First-principles data

| Crystal | Space group | Case | Functional | Remark | Result |
|---|---|---|---|---|---|
| Si(100)-(2×1), with one H on each dimer atom | - | reaction Si-H* + CoCp2 → Si-Co(C5H5)* + CpH (ligand exchange on a hydrogen-ended surface), 1.18 nm² cell | HSE06-D3(BJ)//r2SCAN+rVV10 | not checked against measurements; a spin crossing wasn't calculated; its electronic state is in doubt | forward barrier, highest climb from a minimum to a saddle point 1.19 eV; apparent barrier referenced to separated reactants 0.60 eV; reverse reaction barrier, largest minimum-to-saddle-point rise 0.32 eV |
| the gas-phase protolysis MnCp2 + HBr → MnCpBr + CpH | - | - | ωB97X-D3(BJ) | a ground state's spin is unsure | entropy of reaction at 298 K and 1 bar 15.4 J/(mol K); zero-point vibrational energy contribution to the heat of reaction 13.6 kJ/mol |
| near-interface Ge dangling bond with two Si and one Ge back-bonds at SiO2 on strain-relaxed Si0.25Ge0.75(001) | - | 0.9 Å into the Si0.25Ge0.75 from interface 1, total charge 0, reaction: Ge-H + H′2 → Ge-H′ + HH′ | hybrid DFT (HSE06) | one path at one site in one model; the products have a lower arrangement; this method missed its lab check | product-state energy referenced to the isolated neutral passivated defect and gaseous H2 0.75 eV |
| two parallel WSi2N4 layers sliding from AbBcBbA BcCaCcB to AbBcBbA CaAbAaC registry | - | under -4% biaxial strain, stacking listed bottom to top, anions in uppercase | rev-vdW-DF2 | the same calculation in r2SCAN+rVV10 missed its lab check | shear domain wall thickness in the FK model 8.73 nm |
| NbN | P-6m2 | fluorine trapped by the niobium vacancy, F coordination: 2 Nb + 4 N | PBEsol on rescaled r2SCAN geometries | not checked against measurements | binding energy Eb between the vacancy and the F interstitial (zero-point vibrations omitted, positive if binding is favourable) 2.99 eV; trapping energy of interstitial fluorine at the vacancy (positive if trapping is favourable, including r2SCAN zero-point energy) 3.02 eV |
| a-InZnO (In:Zn = 1:3) | - | O atom (bonded to 4 Zn; 3.32 Å from the defect) at an O vacancy holding one H (charge +1; as H on metal; the missing O was bonded to 4 Zn; nearest metals Zn at 1.9 Å, Zn at 2.0 Å, Zn at 2.1 Å, Zn at 2.7 Å and Zn at 3.4 Å) | DFT (r2SCAN) | not checked against measurements; a learned potential made the glass; without the cell's charged background, about 0.2 eV higher per unit of positive charge; with the core hole its sign may differ | O 1s BE shift (initial state only) vs. mean O BE of the defect-free film 0.48 eV; change in the atom's initial-state O 1s binding energy on introducing the defect 0.25 eV |
| CH3CH2I* → CH3CHI* + H* on Ru(0001) with 1.3 hfac ligands per nm² preadsorbed | - | 1.59 nm² cell, hfac: hexafluoroacetylacetonate | harmonic transition-state theory on optB88-vdW//rev-vdW-DF2 | the same calculation in rev-vdW-DF2 missed its lab check on clean surfaces' barriers; only an estimate, as no saddle converged; further bonds break past the saddle | log10 kf(200 °C) in s⁻¹ 6.6; log10 kf(300 °C) in s⁻¹ 7.6; log10 kf(400 °C) in s⁻¹ 8.3; log10(k_rev/s⁻¹) at 300 °C, per site at unit coverages 6.4 |
| α-quartz SiO2 | - | zirconium-lithium pair (Zr(Si)–Li(i)), overall spin moment 1 μB when the defect charge is 0, 0 μB when it is -1 | r2SCAN + one-dimensional multiphonon theory with HSE06 coupling | one vibration describes it poorly; other routes probably dominate; such values missed their lab check badly, and real capture can be far faster | direct multiphonon hole capture cross-section at 300 K, charge state -1 1.3e-24 cm² |
| non-crystalline In–Ga–Zn oxide with [In]:[Ga]:[Zn] = 2:3:1 | - | In atom (bonded to 4 O and 1 H; to 5 O without the defect; 1.96 Å from the defect) at interstitial H (charge -1; as H on metal; nearest metals Ga at 1.6 Å, In at 2.0 Å, Zn at 3.0 Å, Ga at 3.1 Å and In at 3.5 Å) | DFT (r2SCAN) | not checked against measurements; a learned potential made the glass; usually not the lowest form at this charge; includes a lasting rearrangement of the glass; without the cell's charged background, about 0.2 eV higher per unit of positive charge; with the core hole its sign may differ | In 1s BE shift (initial state only) vs. mean In BE of the defect-free film -0.04 eV; change in the atom's initial-state In 1s binding energy on introducing the defect 0.04 eV |
| ZrHfO4 | Pc | nitrogen-yttrium pair (N(O)–Y(Zr)), polar orthorhombic phase, Hf and Zr in alternate (001) planes, charge +3, spin 1/2, on the O site with 1 Hf and 2 Zr at a mean 2.11 Å, about C1 symmetry, nucleus: N with 2 O at 1.33 to 1.35 Å, 2 Hf at 2.25 to 2.72 Å and 1 Y at 2.35 Å, part of the defect and with the most spin | PBEsol on HSE06 geometries | - | ¹⁴N isotropic hyperfine coupling constant 16.5 MHz; dipolar hyperfine coupling T of ¹⁴N (A∥ = A_iso + 2T) 29.2 MHz; ¹⁴N quadrupole coupling constant e²qQ/h 4.79 MHz; spin density integrated over the atom's Voronoi cell 0.478 electrons |
| the aqueous cleavage of the B-O bond of BF2-OSi(OH)3 (a cluster model of borosilicate glass) by two HF | - | 3 further explicit waters, etchant at 1 mol/L, its parts already together, associative path | ωB97M-V/SMD//B3LYP-D4 | this method missed its lab check | electronic energy of the entrance-channel complex relative to the separated-reactant asymptote -46.0 kJ/mol; electronic energy of the first transition structure (B–F formation accompanied by 3 H transfers) measured from the reactants at infinite separation -43.8 kJ/mol; electronic energy of the first intermediate (adduct) relative to the separated reactants -108.9 kJ/mol; ΔE_elec of transition state TS2 (2-fold H transfer) vs. separated reactants -86.0 kJ/mol; electronic energy of the adduct intermediate IM2 with respect to the separated reactants -94.4 kJ/mol; ΔEel(separated reactants → product complex) -134.7 kJ/mol |
| surface reaction SiClF3* → SiF3* + Cl* over ZrSi2(021), Si-terminated, axes c < a < b | - | - | harmonic transition-state theory on RPBE//rev-vdW-DF2 | DFT didn't follow the whole path; the reactant is unbound in this method, so this means little | log10 kf(200 °C) in s⁻¹ -0.2; log10 kf(300 °C) in s⁻¹ 1.9; log10 kf(400 °C) in s⁻¹ 3.3 |
| one Co atom adsorbed on two W monolayers grown pseudomorphically on Mo(110) | - | - | RPBE | the same calculation in r2SCAN+rVV10 missed its lab check on metal adatoms; functionals disagree on its spin; the added element's arrangement is assumed | energy change on adsorbing an isolated atom on the surface (negative if bound) -4.180 eV |
| ZnO in the flat-layer P6_3/mmc-type hexagonal structure (planarity imposed), with Na on 8.33% and Sc on 8.33% of cation sites | - | stress-free, Zn40Na4Sc4O48 SQS supercell, one configuration | DFT (r2SCAN) | not checked against measurements | unit-cell dimension a 3.468 angstrom; c-axis length 4.466 angstrom |
| [Ce(O2)(H2O)7]²⁺(aq) | - | distorted tricapped trigonal prismatic, singlet, ligand bound by 2 O; ligand, in any protonation state: peroxide | ωB97M-V/SMD//B3LYP-D4 with no outer waters | - | minimum Wiberg bond index between Ce and the ligand's O atoms 1.03; max. Wiberg bond order Ce···O (ligand) 1.06; smallest Wiberg bond order among the Ce–OH2 bonds 0.29; highest Wiberg bond index (WBI) between Ce and a coordinated water molecule 0.35 |
| AlFe | Pm-3m | brittle cleavage parallel to the (111) crystallographic plane, interlayer spacing 0.82 Å at the cut, Fe termination on one face and Al on the other | DFT (r2SCAN) | a lower, probably false magnetic state was set aside | rigid-body separation energy E_sep at a crack opening of 1.05 Å 3.386 J/m²; rigid-body separation energy E_sep at a crack opening of 1.4 Å 4.434 J/m²; rigid-body separation energy E_sep at a crack opening of 1.9 Å 5.462 J/m²; rigid-body separation energy E_sep at a crack opening of 2.6 Å 6.270 J/m²; rigid-body separation energy E_sep at a crack opening of 3.6 Å 6.718 J/m²; rigid separation energy in the large-separation limit 6.874 J/m² |